Calculated properties

Q: What does r2SCAN with a full core hole give for an O atom (neighbours Ga at 1.82 Å (which has 4 O), Ga at 1.96 Å (6 O), Zn at 1.97 Å (5 O)) in a-In–Ga–Zn–O with cation ratio In:Ga:Zn = 1:2:1 (quenched, defect-free, sample ID 3, 1 eV broadening applied, energy calibrant: measured ZnO peak) (remark: such values missed their lab check; a learned potential made the glass)?
A: The X-ray absorption onset E_onset at the O K edge (0.25 Mb criterion) is 532.41 eV, the absorption-weighted mean photon energy ⟨E⟩ at the O K edge from 528 to 548 eV is 538.61 eV, the energy of the 1st of 3 peaks in the oxygen K-edge X-ray absorption spectrum is 535.2 eV, the O K-edge XAS peak position (peak 2 of 3) is 538.1 eV and the energy of the 3rd of 3 peaks in the O K-edge XAS spectrum is 543.0 eV.

Task: estimate the LAK with a full core hole on r2SCAN geometries result for an O atom (neighbours Ga at 1.95 Å (which has 4 O), In at 2.15 Å (5 O), In at 2.20 Å (5 O), In at 2.31 Å (5 O)) in amorphous InGaZnO4 (defect-free, quenched sample 1, 1 eV broadening, energy scale calibrated to ZnO's measured peak) (remark: such values missed their lab check; a learned potential made the glass).
Answer: X-ray absorption onset E_onset at the O K edge (0.25 Mb criterion) 532.11 eV, absorption-weighted mean photon energy ⟨E⟩ at the O K edge from 528 to 548 eV 538.48 eV, energy of the 1st of 3 peaks in the oxygen K-edge X-ray absorption spectrum 533.6 eV, O K-edge XAS peak position (peak 2 of 3) 541.8 eV and energy of the 3rd of 3 peaks in the O K-edge XAS spectrum 545.7 eV

Task: estimate the r2SCAN with half a core hole result for the O atom (of those within 4 Å) whose 1s level changes most at an O vacancy (charge 0) in amorphous In-Ga-Zn oxide (In:Ga:Zn = 1:1:4) (remark: such values missed their lab check; a learned potential made the glass; some sites may ionize in a larger cell; some sites include a lasting rearrangement of the glass).
Answer: O K-edge XAS onset energy averaged over 16 sites (at a cross section of 0.25 Mb, broadened by 1 eV, aligned to the experimental ZnO peak) 531.67 eV, O K-edge onset (σ = 0.25 Mb, 1 eV broadening, calibrated to expt. ZnO peak, min. of 16 sites) 530.98 eV, O K-edge onset (σ = 0.25 Mb, 1 eV broadening, calibrated to expt. ZnO peak, max. of 16 sites) 532.42 eV, 1σ scatter of the O K-edge XAS onset over 16 sites 0.44 eV, site-averaged oxygen K-edge X-ray absorption onset for the 4 atoms bound to 1 gallium and 3 zinc (taken at 0.25 Mb after 1 eV broadening and calibration to the experimental peak of ZnO) 532.18 eV and O K-edge onset for O bonded to 4 Zn (σ = 0.25 Mb, 1 eV broadening, calibrated to expt. ZnO peak, avg. of 4 sites) 531.62 eV

Task: estimate the LAK with a full core hole on r2SCAN geometries result for an O atom (neighbours Zn at 1.93 Å (which has 4 O), Zn at 1.96 Å (4 O), Zn at 2.03 Å (5 O), In at 2.21 Å (5 O)) in a-In–Ga–Zn–O with cation ratio In:Ga:Zn = 1:3:6 (quenched, defect-free, sample ID 3, 1 eV broadening applied, energy calibrant: measured ZnO peak) (remark: such values missed their lab check; a learned potential made the glass).
Answer: X-ray absorption onset E_onset at the O K edge (0.25 Mb criterion) 532.05 eV, absorption-weighted mean photon energy ⟨E⟩ at the O K edge from 528 to 548 eV 538.68 eV, energy of the 1st of 3 peaks in the oxygen K-edge X-ray absorption spectrum 533.9 eV, O K-edge XAS peak position (peak 2 of 3) 538.8 eV and energy of the 3rd of 3 peaks in the O K-edge XAS spectrum 542.8 eV

Q: What does r2SCAN with half a core hole give for the O atom (of those within 4 Å) whose 1s level changes most at an O vacancy (charge 0) in a-In–Ga–Zn–O with cation ratio In:Ga:Zn = 1:1:2 (remark: such values missed their lab check; a learned potential made the glass; some sites may ionize in a larger cell; some sites aren't minima in HSE06; some sites include a lasting rearrangement of the glass)?
A: The O K-edge XAS onset energy averaged over 16 sites (at a cross section of 0.25 Mb, broadened by 1 eV, aligned to the experimental ZnO peak) is 531.73 eV, the O K-edge onset (σ = 0.25 Mb, 1 eV broadening, calibrated to expt. ZnO peak, min. of 16 sites) is 530.56 eV, the O K-edge onset (σ = 0.25 Mb, 1 eV broadening, calibrated to expt. ZnO peak, max. of 16 sites) is 532.63 eV, the 1σ scatter of the O K-edge XAS onset over 16 sites is 0.55 eV, the intensity-weighted mean energy of O K-edge absorption in the 528–548 eV range, averaged over 16 sites, with spectra broadened by 1 eV and calibrated to the measured peak of ZnO is 538.65 eV and the O K-edge absorption centroid (528–548 eV, 1 eV broadening, calibrated to the measured ZnO peak, minimum over 16 sites) is 538.15 eV.

Task: estimate the r2SCAN with half a core hole result for the mean spectrum of 32 random O atoms in amorphous In-Zn oxide (In:Zn = 1:1) (defect-free, 1 eV broadening, energy scale calibrated to ZnO's measured peak) (remark: such values missed their lab check; a learned potential made the glass).
Answer: X-ray absorption onset E_onset at the O K edge (0.25 Mb criterion) 531.34 eV, absorption-weighted mean photon energy ⟨E⟩ at the O K edge from 528 to 548 eV 538.44 eV, energy of the 1st of 2 peaks in the oxygen K-edge X-ray absorption spectrum 533.8 eV and O K-edge XAS peak position (peak 2 of 2) 537.9 eV

Task: estimate the r2SCAN with a full core hole result for a hydroxyl's O at interstitial H (charge +1) in indium gallium oxide (amorphous, 1 In per 1 Ga) (remark: such values missed their lab check; a learned potential made the glass; some sites include a lasting rearrangement of the glass).
Answer: O K-edge onset for O bonded to 3 In (σ = 0.25 Mb, 1 eV broadening, calibrated to expt. ZnO peak, avg. of 3 sites) 533.37 eV, site-averaged oxygen K-edge X-ray absorption onset for the 4 atoms bound to 1 indium and 1 gallium (taken at 0.25 Mb after 1 eV broadening and calibration to the experimental peak of ZnO) 533.09 eV, intensity-weighted mean energy of O K-edge absorption in the 528–548 eV range, averaged over 16 sites, with spectra broadened by 1 eV and calibrated to the measured peak of ZnO 539.49 eV, O K-edge absorption centroid (528–548 eV, 1 eV broadening, calibrated to the measured ZnO peak, minimum over 16 sites) 538.89 eV, centroid energy Ec of the O K-edge X-ray absorption spectrum (integration window 528–548 eV, 1 eV broadening, measured ZnO peak as energy calibrant, largest value for 16 sites) 539.79 eV and 1σ of the O K-edge XANES centroid (N = 16 sites) 0.29 eV

Task: estimate the r2SCAN with half a core hole result for the mean spectrum of 8 random O atoms in a-In–Ga–Zn–O with cation ratio In:Ga:Zn = 5:1:6 (quenched, defect-free, sample ID 4, 1 eV broadening applied, energy calibrant: measured ZnO peak) (remark: such values missed their lab check; a learned potential made the glass).
Answer: X-ray absorption onset E_onset at the O K edge (0.25 Mb criterion) 531.43 eV, absorption-weighted mean photon energy ⟨E⟩ at the O K edge from 528 to 548 eV 538.59 eV and O K-edge XAS peak position (only peak) 535.9 eV

Task: estimate the r2SCAN with half a core hole result for an O atom (neighbours Ga at 1.86 Å (which has 4 O), Zn at 1.90 Å (4 O), Zn at 1.94 Å (4 O)) in a-In–Ga–Zn–O with cation ratio In:Ga:Zn = 5:1:3 (quenched, defect-free, sample ID 2, 1 eV broadening applied, energy calibrant: measured ZnO peak) (remark: such values missed their lab check; a learned potential made the glass).
Answer: X-ray absorption onset E_onset at the O K edge (0.25 Mb criterion) 532.08 eV, absorption-weighted mean photon energy ⟨E⟩ at the O K edge from 528 to 548 eV 538.88 eV, energy of the 1st of 3 peaks in the oxygen K-edge X-ray absorption spectrum 534.7 eV, O K-edge XAS peak position (peak 2 of 3) 536.8 eV and energy of the 3rd of 3 peaks in the O K-edge XAS spectrum 544.1 eV

Q: What does r2SCAN with half a core hole give for an O atom (neighbours In at 2.14 Å (which has 6 O), In at 2.19 Å (6 O), In at 2.19 Å (6 O), In at 2.35 Å (6 O)) in indium gallium oxide (amorphous, 3 In per 1 Ga) (quenched, defect-free, sample ID 4, 1 eV broadening applied, energy calibrant: measured ZnO peak) (remark: such values missed their lab check; a learned potential made the glass)?
A: The X-ray absorption onset E_onset at the O K edge (0.25 Mb criterion) is 531.47 eV, the absorption-weighted mean photon energy ⟨E⟩ at the O K edge from 528 to 548 eV is 538.29 eV, the energy of the 1st of 3 peaks in the oxygen K-edge X-ray absorption spectrum is 533.6 eV, the O K-edge XAS peak position (peak 2 of 3) is 536.0 eV and the energy of the 3rd of 3 peaks in the O K-edge XAS spectrum is 538.5 eV.

Task: estimate the LAK with a full core hole on r2SCAN geometries result for an O atom (neighbours Zn at 1.93 Å (which has 4 O), Zn at 1.93 Å (4 O), Zn at 2.05 Å (4 O), In at 2.12 Å (6 O)) in amorphous In-Zn oxide (In:Zn = 1:3) (defect-free, quenched sample 4, 1 eV broadening, energy scale calibrated to ZnO's measured peak) (remark: such values missed their lab check; a learned potential made the glass).
Answer: X-ray absorption onset E_onset at the O K edge (0.25 Mb criterion) 532.02 eV, absorption-weighted mean photon energy ⟨E⟩ at the O K edge from 528 to 548 eV 538.78 eV, energy of the 1st of 3 peaks in the oxygen K-edge X-ray absorption spectrum 533.8 eV, O K-edge XAS peak position (peak 2 of 3) 536.9 eV and energy of the 3rd of 3 peaks in the O K-edge XAS spectrum 545.9 eV

Task: estimate the r2SCAN with a full core hole result for an O atom (neighbours Ga at 1.88 Å (which has 4 O), Zn at 2.04 Å (3 O), In at 2.12 Å (5 O), Zn at 2.15 Å (5 O); 2.56 Å from the defect) at an O vacancy (charge 0; the missing O was bonded to 2 In and 2 Zn; nearest metals In at 1.8 Å, Zn at 2.0 Å, Zn at 2.1 Å, In at 2.4 Å and Zn at 3.2 Å) in a-In–Ga–Zn–O with cation ratio In:Ga:Zn = 3:1:1 (1 eV smearing, energy calibration from the experimental ZnO peak position) (remark: such values missed their lab check; a learned potential made the glass).
Answer: X-ray absorption onset E_onset at the O K edge (0.25 Mb criterion) 531.98 eV, absorption-weighted mean photon energy ⟨E⟩ at the O K edge from 528 to 548 eV 538.43 eV, energy of the 1st of 2 peaks in the oxygen K-edge X-ray absorption spectrum 534.6 eV and O K-edge XAS peak position (peak 2 of 2) 538.0 eV

Task: estimate the r2SCAN with a full core hole result for an O atom (neighbours In at 2.06 Å (which has 5 O), In at 2.13 Å (5 O), In at 2.21 Å (5 O), In at 2.45 Å (5 O); 2.4 Å from the defect) at an O vacancy (charge +2; the missing O was bonded to 2 In and 2 Ga; nearest metals Ga at 2.2 Å, In at 2.3 Å, In at 2.5 Å, Ga at 2.8 Å and Zn at 3.3 Å) in a-In–Ga–Zn–O with cation ratio In:Ga:Zn = 4:1:1 (1 eV smearing, energy calibration from the experimental ZnO peak position) (remark: such values missed their lab check; a learned potential made the glass; includes a lasting rearrangement of the glass).
Answer: X-ray absorption onset E_onset at the O K edge (0.25 Mb criterion) 531.49 eV, absorption-weighted mean photon energy ⟨E⟩ at the O K edge from 528 to 548 eV 538.16 eV, energy of the 1st of 3 peaks in the oxygen K-edge X-ray absorption spectrum 532.9 eV, O K-edge XAS peak position (peak 2 of 3) 535.5 eV and energy of the 3rd of 3 peaks in the O K-edge XAS spectrum 543.3 eV

Q: What does r2SCAN with half a core hole give for an O atom (of a hydroxyl; neighbours Zn at 1.97 Å (which has 5 O), In at 2.25 Å (6 O); H at 0.983 Å; 0.98 Å from the defect) at interstitial H (charge +1; as a hydroxyl; nearest metals Ga at 2.3 Å, Zn at 2.5 Å, In at 2.5 Å, Ga at 2.6 Å and Zn at 2.9 Å) in amorphous In-Ga-Zn oxide (In:Ga:Zn = 2:1:2) (1 eV broadening, energy scale calibrated to ZnO's measured peak) (remark: such values missed their lab check; a learned potential made the glass)?
A: The X-ray absorption onset E_onset at the O K edge (0.25 Mb criterion) is 533.32 eV, the absorption-weighted mean photon energy ⟨E⟩ at the O K edge from 528 to 548 eV is 539.91 eV, the energy of the 1st of 3 peaks in the oxygen K-edge X-ray absorption spectrum is 535.4 eV, the O K-edge XAS peak position (peak 2 of 3) is 539.2 eV and the energy of the 3rd of 3 peaks in the O K-edge XAS spectrum is 544.6 eV.

Q: What does LAK with a full core hole on r2SCAN geometries give for an O atom (neighbours Ga at 1.88 Å (which has 4 O), In at 2.05 Å (5 O), In at 2.06 Å (5 O); 2.43 Å from the defect) at an O vacancy (charge 0; the missing O was bonded to 3 In and 1 Zn; nearest metals Zn at 1.8 Å, In at 2.1 Å, In at 2.6 Å, In at 2.7 Å and Ga at 3.1 Å) in a-In–Ga–Zn–O with cation ratio In:Ga:Zn = 4:2:3 (1 eV smearing, energy calibration from the experimental ZnO peak position) (remark: such values missed their lab check; a learned potential made the glass)?
A: The X-ray absorption onset E_onset at the O K edge (0.25 Mb criterion) is 531.33 eV, the absorption-weighted mean photon energy ⟨E⟩ at the O K edge from 528 to 548 eV is 538.53 eV, the energy of the 1st of 5 peaks in the oxygen K-edge X-ray absorption spectrum is 532.8 eV, the O K-edge XAS peak position (peak 2 of 5) is 534.9 eV, the energy of the 3rd of 5 peaks in the O K-edge XAS spectrum is 537.0 eV and the O K-edge XANES peak energy (peak 4 of 5) is 539.5 eV.